compound  space group  case  functional  remark  result
O atom loss from gas-phase TeOF3⁻ to give TeF3⁻  -  -  ωB97M-V//ωB97X-D3(BJ)  not checked against measurements  dissociation energy at 0 K 4.55 eV
alpha-quartz SiO2  P3_221  substitutional sulfur on the oxygen site (S_O), N↑ − N↓ equivalent to 1 μB at q = +1 and 0 μB at q = 0  r²SCAN  such barriers missed their lab check, and real ones can be far lower  classical barrier to hole trapping by the defect in charge state 0, from configuration-coordinate curves 0.00 eV; E_b (Marcus), hole capture, q = 0 0.01 eV
monoclinic (P21/c) Hf0.5Zr0.5O2 with Sc on 12.5% of the cation sites and Ta on 12.5% of the cation sites  -  stress-free, one quasi-random Hf12Zr12Sc4Ta4O64 cell  r²SCAN+rVV10  -  ECN(Sc) 6.4; average bond distance of Sc to its bonded neighbors 2.140 Å; ECN(Hf) 6.7; average bond distance of Hf to its bonded neighbors 2.125 Å; ECN(Zr) 6.7; average bond distance of Zr to its bonded neighbors 2.135 Å
an isolated pair of neutral Na and Re atoms  -  lowest electronic state found, relative to the separate atoms  scalar-relativistic Hartree-Fock  not checked against measurements  E_int at R = 0.25 Å 7868.8 eV; E_int at R = 0.3 Å 5013.1 eV; E_int at R = 0.35 Å 3339.3 eV; E_int at R = 0.4 Å 2319.8 eV; E_int at R = 0.45 Å 1660.5 eV; E_int at R = 0.5 Å 1207.9 eV
InGaZnO4 with an amorphous structure  -  O atom (bonded to 3 In and 1 Zn; 3.11 Å from the defect) at an O vacancy holding two H (charge +2; as one H on metal and a hydroxyl; the missing O was bonded to 2 In and 1 Zn; nearest metals In at 2.0 Å, In at 2.3 Å, Zn at 2.7 Å, Ga at 3.4 Å and Ga at 3.6 Å)  HSE06 on r²SCAN geometries  such values missed their lab check; a learned potential made the glass; the structure isn't a minimum in HSE06  ¹⁷O quadrupole coupling C_Q (eQV_zz/h) -1.43 MHz
monoclinic HfO2  P2_1/c  iron interstitial (Fe_i), charge +3, spin 3/2, about Ci symmetry, nucleus: O with 3 Hf at 2.07 to 2.08 Å, 3.63 Å from the atom with the most spin, mean of 2 alike  DD-PBE0 on HSE06 geometries  -  isotropic part of the ¹⁷O hyperfine tensor -0.51 MHz; axial component of the ¹⁷O hyperfine tensor, (A∥ − A_iso)/2 -0.44 MHz; Voronoi atomic spin population ρ 0.003 electrons
NiCl2* + SiI3* -> NiCl* + SiClI3* on Ni/Si-terminated NiSi (111)  -  -  rev-vdW-DF2  this method missed its lab check; further bonds break past the saddle; the top lies below the separated reactants or products  E_TS − E_IS, with the reactants adsorbed separately as the initial state 0.36 eV
Cu substituting for one Pd atom in the first layer of the Pd(100) surface  -  -  BEEF-vdW on rescaled rev-vdW-DF2 geometries  the same calculation in rev-vdW-DF2 missed its lab check on pure metals  substitution energy of Cu for Pd relative to bulk Cu and bulk Pd -0.17 eV; solute segregation energy (zero at the corresponding site 3.9 Å deep, negative where this site is more stable) 0.11 eV
gas-phase dissociation TaCl4(OMe)⁻ → TaCl3(OMe)⁻ + Cl  -  -  ωB97M-V//ωB97X-D3(BJ)  not checked against measurements; far from the other functionals; spin-contaminated  dissociation energy at 0 K 4.45 eV
slab model of the monoclinic Hf0.5Zr0.5O2 (110) surface (P21/c, free-standing, 5 cation layers)  -  alternately stacked hafnium and zirconium planes, uncoated  one-shot HSE06 on r²SCAN+rVV10 orbitals and geometries  this method missed its lab check; the k-mesh can miss a band edge  depth of the bulk valence band maximum below the higher of the two surface vacuum levels 6.99 eV; IP (bulk VBM, lower-vacuum-level side) 6.89 eV
initially pristine TiN (100), with 1.4 N per nm² replaced by O  -  removal of one surface atom as Ti(g), periodic surface cell, 0.71 nm² in area  rev-vdW-DF2//r²SCAN+rVV10  not checked against measurements; an upper bound  ΔE_removal at the most favorable site found, with any ligands drawn from the surface 8.59 eV
elementary step CH3CH2CH2C* + * → CH3CH2CHC* + H* on RuAl(100) with Al termination  -  -  r²SCAN+rVV10//rev-vdW-DF2  not checked against measurements  ΔE_rxn (species adsorbed separately) 0.14 eV
Si  Fd-3m  fluorine interstitial at the 90° Shockley partial, Burgers vector 1/6⟨112⟩, line along ⟨110⟩, glide plane (111), core structure: glide set, with the double-period reconstruction, one defect per 15.4 Å of line  HSE06 on r²SCAN geometries  the same calculation in r2SCAN missed its lab check  defect–dislocation binding energy for q = +1, positive for attraction 0.85 eV; defect–dislocation binding energy for q = -1, positive for attraction 1.06 eV
loss of one N atom from adsorbed CCN to the Ru(0001) surface, leaving C2* and N*  -  -  RPBE//rev-vdW-DF2  -  barrier height from the adsorbed reactant to the transition state 1.54 eV
3C-SiC  -  vacancy-vacancy pair (Vac_Si–Vac_C), 3C polytype, charge +1, spin 3/2, about C3v symmetry, nucleus: Si with 4 C at 1.85 to 1.89 Å, 1.85 Å from the atom with the most spin, mean of 3 alike  r²SCAN on HSE06 geometries  a state with opposed spins is lower; not HSE06's ground state; the isotropic part lacks core polarization  A_iso(²⁹Si) 11.1 MHz; A_dip(²⁹Si) (A∥ = A_iso + 2A_dip) 0.07 MHz
clean Ag(111)  -  ordered monolayer of the thiol C6H5F9S (R-SH → RS* + ½ H2, R = 1H,1H,2H,2H-perfluorohexyl), 3.47 molecules/nm², 1 per cell  rev-vdW-DF2  this kind of calculation missed its lab check; without the metal adatoms that real thiolates bind; such tilts were far too large  tail tilt angle θ from the surface normal 39 deg